Computed values

Ag3CuS2 (I41/a, tetragonal); r²SCANh; E_form -0.2 eV atom⁻¹
Sn4Se3S (Pm); HSE06 hybrid DFT; E_form -0.4 eV atom⁻¹
CrHfF6 (I4/mmm, tetragonal); r²SCAN+U; E_form -3.5 eV atom⁻¹
YMn2Si2 (I4/mmm, tetragonal); r2SCAN meta-GGA; E_form -0.6 eV atom⁻¹
sulvanite Cu3NbTe4 (P-43m); r²SCAN+rVV10; E_form -0.1 eV atom⁻¹
CdInGeAs3 (Cm, monoclinic); r²SCAN+rVV10; E_form -0.2 eV atom⁻¹
NaCa7Sn4Se16 (C2/m, monoclinic); HSEsol; E_form -1.3 eV atom⁻¹
SrPb3S4 (Cmmm, orthorhombic); HSE06+D3; E_form -1.1 eV atom⁻¹
Ti7Nb8FeC16 (P-1, triclinic); r2SCAN meta-GGA; E_form -0.7 eV atom⁻¹
Ti2V2O7 (C2/m, monoclinic); r²SCAN+U; E_form -2.9 eV atom⁻¹
ScGe (scandium monogermanide) (Cmcm, orthorhombic); r2SCAN meta-GGA; E_form -0.9 eV atom⁻¹
ordered Rb0.5K1.5OsO3 (P-3, trigonal); r2SCAN meta-GGA; E_form -1.4 eV atom⁻¹
ordered Sn0.8Ge0.2Te0.8Se0.2 (R3m, rhombohedral); r²SCAN+rVV10; E_form -0.3 eV atom⁻¹
InN (indium(III) nitride) (F-43m, cubic); r2SCAN meta-GGA; E_form -0.1 eV atom⁻¹ [measured: InN (P63mc): formation enthalpy = -17 kJ/mol, or -0.0881 eV/atom]
YPd4P2 (P42/mnm, tetragonal); r2SCAN meta-GGA; E_form -0.9 eV atom⁻¹
La3BiO7 (Cmcm, orthorhombic); r²SCANh; E_form -2.9 eV atom⁻¹
ordered Hf0.75Ti0.25O2 (P-1, triclinic); r2SCAN meta-GGA; E_form -3.7 eV atom⁻¹
Sc3GaO6 (Ia-3, cubic); r2SCAN meta-GGA; E_form -3.4 eV atom⁻¹
inverse spinel magnesium gallium oxide (P4122, tetragonal); HSE06 hybrid DFT; E_form -2.2 eV atom⁻¹
W2Be (I4/mcm, tetragonal); r2SCAN meta-GGA; E_form -0.1 eV atom⁻¹
V2Mn3Ga (P-3m1, trigonal); r2SCAN meta-GGA; E_form -0.3 eV atom⁻¹
Cu32B (Pm-3m, cubic), no spin; r2SCAN meta-GGA; E_form 0.0 eV atom⁻¹
Zr2AsTe2 (R-3m); DFT-LDA; E_form -1.1 eV atom⁻¹
NaSrBi2 (P4/nmm, tetragonal); r²SCAN+rVV10; E_form -0.6 eV atom⁻¹
Ni2ScSbO6 (R3, rhombohedral); r2SCAN meta-GGA; E_form -2.0 eV atom⁻¹
Ho(OH)2Br (P21/m, monoclinic); HSE06+D3; E_form -2.2 eV atom⁻¹
Rb16Li7AgAl8H48 (C2/m, monoclinic); r²SCANh; E_form -0.3 eV atom⁻¹
Ti3NbAl2C2 (R-3m, rhombohedral), no spin; r2SCAN meta-GGA; E_form -0.7 eV atom⁻¹
Sr2NiZn (R3m); r²SCAN+rVV10; E_form -0.1 eV atom⁻¹
CePd5As (P4/mmm, tetragonal); r2SCAN meta-GGA; E_form -0.6 eV atom⁻¹
Ta24Mo24C24F (P2/m, monoclinic), no spin; r2SCAN meta-GGA; E_form -0.4 eV atom⁻¹
Y2ZrO5 (Pnma, orthorhombic); r2SCAN meta-GGA; E_form -3.8 eV atom⁻¹